Simulation summary

ZnHgS2(11-20) (space group R3m), 8.1 Å thin film by PBE+D3(BJ) → VBM depth below vacuum 5.94 eV
α-SnO (space group P4/nmm), sheet, 2 layers by rev-vdW-DF2 → VBM depth below vacuum 4.73 eV [experimental value: SnO (P4/nmm): ionisation energy 4.65 eV (film, p-type, measured in air, photoelectron spectroscopy in air)]
Cd2Hg3Se2Te3 (space group Cm), (010) surface, 6.9 Å film by HSEsol → VBM depth below vacuum 5.72 eV
Mo2AlKO8(10-10) (space group P-3m1), 9.7 Å thin film by HSE06@PBE → VBM depth below vacuum 7.55 eV
GeSi2C2Sn (space group Cm), (010) surface, 6.9 Å film by DFT (PBE) → VBM depth below vacuum 4.65 eV
In2SeS (space group P63mc), sheet, 3 layers by HSE06@PBE (remark: doubtful) → VBM depth below vacuum 5.87 eV
Ga3AlN4(010) (space group Cm), 6.3 Å thin film by HSEsol → VBM depth below vacuum 6.74 eV
SnGe2 (space group P-3m1), (10-11) surface, 6.9 Å film, hydrogen-capped by PBEsol+D3(BJ) → VBM depth below vacuum 4.53 eV
WMo2S6 (space group Cm), sheet, 1 layer by PBE+D3(BJ) → VBM depth below vacuum 5.85 eV
rock-salt SnTe(001), 15.7 Å thin film by rSCAN → VBM depth below vacuum 4.09 eV
rock-salt ZnO (space group Fm-3m), (110) surface, 15.1 Å film by rev-vdW-DF2 → VBM depth below vacuum 5.43 eV [experimental value: ZnO (P63mc): ionisation energy 7.7 eV (hole-blocking layer, quoted as HOMO level)]
Cs2SnI6 (space group Fm-3m), (111) surface, 13.9 Å film by DFT (PBEsol) → VBM depth below vacuum 5.74 eV [experimental value: Cs2SnI6 (Fm-3m): ionisation energy 5.92 eV (approximate value, X-ray photoelectron spectroscopy)]
alpha-quartz SiO2(0001) (space group P3121), 10.9 Å thin film by PW91 → VBM depth below vacuum 8.43 eV [experimental value: SiO2 (amorphous): ionisation energy 9.4 eV]
MgS2(11-20) (space group R-3m), 5.9 Å thin film by vdW-DF-cx → VBM depth below vacuum 4.72 eV
CsI, (110) surface slab, ca. 10 Å thick, outermost cesium exchanged for rubidium by DFT (LDA) → VBM depth below vacuum 4.95 eV
HgCdTe2(110) (space group Pmc21), 8.0 Å thin film by hybrid DFT (HSE06) → VBM depth below vacuum 5.58 eV